| formula | space group | system | theory | remark | overall energy of reaction per atom etched [eV] |
|---|---|---|---|---|---|
| CoCl2(10-14) with one added CoCl2 unit | - | reaction Co* + 2 Cl* + CH3CN(g) → CoCl2(CH3CN)(g) at the added Co atom (originally bonded to 4 Cl), 1.49 nm² cell | HSE06-D3(BJ)//r²SCAN+rVV10 | not checked against measurements | 0.50 |
| (001) SnF4 | - | reaction Sn* + 4 F* + 3 HCOOH(g) → Sn vacancy + SnF(HCOO)3(g) + 3 HF(g) at a top Sn atom (originally bonded to 6 F), 1.65 nm² surface cell | r²SCAN+rVV10 | this method missed its lab check on which materials etch | 3.94 |
| GaF3(01-12) slab at its fivefold-coordinated site | - | reaction Ga* + 3 F* + 2 iPrOH(g) → Ga vacancy + GaF(OiPr)2(g) + 2 HF(g) at a top Ga atom (originally bonded to 5 F), 2.01 nm² surface cell | rev-vdW-DF2//r²SCAN+rVV10 | r2SCAN+rVV10 missed its lab check on which materials etch | 4.06 |
| (10-10) LaCl3 | - | reaction La* + 3 Cl* + 3 HNMe2(g) → La vacancy + La(NMe2)3(g) + 3 HCl(g) at a top La atom (originally bonded to 8 Cl), 1.96 nm² surface cell | r²SCAN+rVV10 | this method missed its lab check on which materials etch | 9.35 |
| solid ZnF2 | P42/mnm | etch reaction ZnF2(s) + H2O(g) → ZnF(OH)(g) + HF(g) | ωB97M-V//r²SCAN+rVV10 | only r2SCAN+rVV10 has a lab check's verdict | 3.02 |
| rutile-structured SnO2(110) after surface fluorination to 9.3 F/nm² | - | reaction Sn* + 4 F* + 3 Hacnac(g) → Sn vacancy + SnF(acnac)3(g) + 3 HF(g) (acnac = 4-iminopent-2-en-2-olate) at a top Sn atom (originally bonded to 5 O and 1 F), 1.29 nm² surface cell | r²SCAN+rVV10 | this method missed its lab check on which materials etch; sensitive to the slab's thickness | 5.71 |
| solid ZnCl2 | Pna21 | etch reaction ZnCl2(s) + 2 pyridine(g) → ZnCl2(py)2(g) (py = pyridine) | RPBE//r²SCAN+rVV10 | only r2SCAN+rVV10 has a lab check's verdict | -0.75 |
| bulk InF3 | R-3c | etch reaction InF3(s) + DME(g) → InF3(DME)(g) (DME = 1,2-dimethoxyethane) | r²SCAN+rVV10 | - | 1.87 |
| NiF2(110) | - | reaction Ni* + 2 F* + 2 Zn(C2H5)2(g) → Ni vacancy + Ni(C2H5)2(g) + 2 ZnF(C2H5)(g) at a top Ni atom (originally bonded to 5 F), 1.20 nm² cell | r²SCAN+rVV10 | this method missed its lab check on which materials etch | 4.83 |
| F-terminated m-HfO2(-111) (18.3 F nm⁻²) | - | reaction Hf* + 4 F* + 2 HNMe2(g) → Hf vacancy + HfF2(NMe2)2(g) + 2 HF(g) at a top Hf atom (originally bonded to 6 F; already out on the surface, 6.3 Å from its lattice site), rebuilt surface structure, A_cell = 1.31 nm² | ωB97M-V//r²SCAN+rVV10 | r2SCAN+rVV10 missed its lab check on which materials etch; the surface has many rebuilt forms, and lower ones may exist; the surface is metastable, as it has a lower form | 4.84 |
| bare α-Fe2O3(01-12) | - | reaction Fe* + 3 Hhfac(g) → Fe vacancy holding 3 H + Fe(hfac)3(g) at a top Fe atom (originally bonded to 5 O), 1.35 nm² cell | ωB97M-V//r²SCAN+rVV10 | r2SCAN+rVV10 missed its lab check on which materials etch; another spin state is close in energy | -2.17 |
| (100) crystal plane of beta-phase ZrF4, as a surface | - | reaction Zr* + 4 F* + 2 H2O(g) → Zr vacancy + ZrF2(OH)2(g) + 2 HF(g) at a top Zr atom (originally bonded to 6 F), 1.54 nm² surface cell | r²SCAN+rVV10 | this method missed its lab check on which materials etch | 4.55 |
| bulk NiCl2 | R-3m | etch reaction NiCl2(s) + 2 Hacnac(g) → Ni(acnac)2(g) + 2 HCl(g) (acnac = 4-iminopent-2-en-2-olate) | HSE06-D3(BJ)//r²SCAN+rVV10 | only r2SCAN+rVV10 has a lab check's verdict | 1.94 |
| bulk ZrF4 | C2/c | etch reaction ZrF4(s) + 2 NMe3(g) → ZrF4(NMe3)2(g) | ωB97M-V//r²SCAN+rVV10 | only r2SCAN+rVV10 has a lab check's verdict | 0.41 |
| solid MgCl2 | R-3m | etch reaction MgCl2(s) + 2 Hacnac(g) → Mg(acnac)2(g) + 2 HCl(g) (acnac = 4-iminopent-2-en-2-olate) | r²SCAN+rVV10 | - | 2.16 |
| fluorinated In2O3(111) surface of the bixbyite phase at a F coverage of 3.4 nm⁻² | - | reaction In* + 3 F* + H2O(g) → In vacancy + InF2(OH)(g) + HF(g) at a top In atom (originally bonded to 3 O and 3 F), 1.78 nm² surface cell | HSE06-D3(BJ)//r²SCAN+rVV10 | r2SCAN+rVV10 missed its lab check on which materials etch | 6.38 |
| solid CdF2 | Fm-3m | etch reaction CdF2(s) + pyridine(g) → CdF2(py)(g) (py = pyridine) | rev-vdW-DF2//r²SCAN+rVV10 | only r2SCAN+rVV10 has a lab check's verdict | 1.65 |
| MnCl2(10-14) | - | reaction Mn* + 2 Cl* + SMe2(g) → Mn vacancy + MnCl2(SMe2)(g) at a top Mn atom (originally bonded to 5 Cl), 1.58 nm² cell | ωB97M-V//r²SCAN+rVV10 | not checked against measurements | 2.15 |
| Ni(111) with an adatom | - | reaction Ni* + 2 HCl(g) + 2 PMe3(g) → NiCl2(PMe3)2(g) + H2(g) at the added Ni atom (originally bonded to 3 Ni), 1.30 nm² cell | rev-vdW-DF2//r²SCAN+rVV10 | not checked against measurements; another spin state is close in energy | -3.18 |
| (10-14) FeCl2 | - | reaction Fe* + 2 Cl* + TMEDA(g) → Fe vacancy + FeCl2(TMEDA)(g) (TMEDA = tetramethylethylenediamine) at a top Fe atom (originally bonded to 5 Cl), 1.50 nm² surface cell | rev-vdW-DF2//r²SCAN+rVV10 | not checked against measurements; includes a rearrangement of the surface; its electronic state is in doubt; the vacancy's form may be peculiar to r2SCAN+rVV10 | -0.53 |
| solid Ga2O3 | C2/m | etch reaction 1/2 Ga2O3(s) + 3 HCl(g) + 2 THF(g) → GaCl3(THF)2(g) + 1.5 H2O(g) | RPBE//r²SCAN+rVV10 | only r2SCAN+rVV10 has a lab check's verdict | -1.58 |
| solid La2O3 | P-3m1 | etch reaction 1/2 La2O3(s) + 3 HCl(g) + TMEDA(g) → LaCl3(TMEDA)(g) + 1.5 H2O(g) (TMEDA = tetramethylethylenediamine) | r²SCAN+rVV10 | - | -1.70 |
| anatase TiO2(101) covered with 10.3 F per nm² | - | reaction Ti* + 4 F* + 2 Ga(NMe2)3(g) → Ti vacancy + TiF2(NMe2)2(g) + 2 GaF(NMe2)2(g) at a top Ti atom (originally bonded to 4 O and 2 F), 1.16 nm² surface cell | ωB97M-V//r²SCAN+rVV10 | r2SCAN+rVV10 missed its lab check on which materials etch | 3.97 |
| bulk PbF2 | Fm-3m | etch reaction PbF2(s) + HBr(g) → PbFBr(g) + HF(g) | RPBE//r²SCAN+rVV10 | only r2SCAN+rVV10 has a lab check's verdict | 0.86 |